Simulation summary

DFT (PBEsol) predicts that HgAl2Se2 (R-3m, rhombohedral) (remark: doubtful: it relaxed to a cell whose proportions differ from the given one's by over 8%) has an elastic constant C13 of 5.62 GPa, an elastic constant C33 of 20.16 GPa, an elastic constant C44 of 2.44 GPa and a Poisson's ratio (Hill average) of 0.295.
DFT (PBEsol) gives Hf2TaNi (P4/mmm, tetragonal) an elastic constant C13 of 148.4 GPa, an elastic constant C33 of 167.4 GPa, an elastic constant C44 of 77.81 GPa, a Drude plasma energy (mean over directions) of 4.618 eV, a Drude plasma energy (in the basal plane) of 5.128 eV and a Drude plasma energy (along c) of 3.375 eV.
DFT (PBEsol) gives CuZn2AlTe4 (I-42m, tetragonal) an elastic constant C13 of 43.26 GPa, an elastic constant C33 of 75.13 GPa, an elastic constant C44 of 33.47 GPa, a Poisson's ratio (Hill average) of 0.299, a longitudinal speed of sound in a polycrystal of 3.961 km/s and a transverse speed of sound in a polycrystal of 2.119 km/s.
DFT (PBEsol) gives ScInN2 (P4/nmm, tetragonal) an elastic constant C13 of 130.6 GPa, an elastic constant C33 of 317.2 GPa, an elastic constant C44 of 135.2 GPa, a Poisson's ratio (Hill average) of 0.240, a longitudinal speed of sound in a polycrystal of 7.374 km/s and a transverse speed of sound in a polycrystal of 4.313 km/s.
DFT (PBEsol) predicts that EuNiZnAl2 (I4mm, tetragonal) has an elastic constant C13 of 67.53 GPa, an elastic constant C33 of 114.7 GPa, an elastic constant C44 of 47.25 GPa, a largest spin moment on one atom of 6.655 μB, a Poisson's ratio (Hill average) of 0.311 and a longitudinal speed of sound in a polycrystal of 4.571 km/s.
DFT (PBEsol) predicts that Pt2AgCu (P4mm, tetragonal) has an elastic constant C13 of 173.2 GPa, an elastic constant C33 of 232.8 GPa, an elastic constant C44 of 87.99 GPa, a Drude plasma energy (mean over directions) of 6.120 eV, a Drude plasma energy (in the basal plane) of 6.798 eV and a Drude plasma energy (along c) of 4.466 eV.
DFT (PBEsol) gives WMoRu2 (P4/mmm, tetragonal) an elastic constant C13 of 262.8 GPa, an elastic constant C33 of 441.4 GPa, an elastic constant C44 of 161.9 GPa, a Poisson's ratio (Hill average) of 0.319, a longitudinal speed of sound in a polycrystal of 5.966 km/s and a transverse speed of sound in a polycrystal of 3.077 km/s.
DFT (PBEsol) predicts that TaTiMoRh (P4mm, tetragonal) has an elastic constant C13 of 144.5 GPa, an elastic constant C33 of 375.2 GPa, an elastic constant C44 of 59.35 GPa, a Drude plasma energy (mean over directions) of 3.508 eV, a Drude plasma energy (in the basal plane) of 3.878 eV and a resistivity times mean free path, ρλ (mean over directions) of 18.20 10⁻¹⁶ Ω m².
DFT (PBEsol) predicts that CsNaMg2P2 (P4mm, tetragonal) has an elastic constant C13 of 12.91 GPa, an elastic constant C33 of 26.58 GPa, an elastic constant C44 of 5.87 GPa, a Poisson's ratio (Hill average) of 0.263, a longitudinal speed of sound in a polycrystal of 3.831 km/s and a transverse speed of sound in a polycrystal of 2.172 km/s.
DFT (PBEsol) gives Hf2IrAg (P4/mmm, tetragonal) an elastic constant C13 of 150.7 GPa, an elastic constant C33 of 225.7 GPa, an elastic constant C44 of 69.07 GPa, a Poisson's ratio (Hill average) of 0.377, a longitudinal speed of sound in a polycrystal of 3.983 km/s and a transverse speed of sound in a polycrystal of 1.771 km/s.
DFT (PBEsol) predicts that Ge3Si7 (I-4m2) has an elastic constant C13 of 56.60 GPa, an elastic constant C33 of 143.9 GPa, an elastic constant C44 of 69.91 GPa, a Poisson's ratio (Hill average) of 0.225, a Vickers hardness (empirical estimate) of 8.780 GPa and a longitudinal speed of sound in a polycrystal of 7.033 km/s.
DFT (PBEsol) gives LaAuCuGa (R3m, rhombohedral) an elastic constant C13 of 70.36 GPa, an elastic constant C33 of 96.59 GPa, an elastic constant C44 of 25.06 GPa, a Drude plasma energy (mean over directions) of 4.372 eV, a Drude plasma energy (in the basal plane) of 4.967 eV and a Drude plasma energy (along c) of 2.829 eV.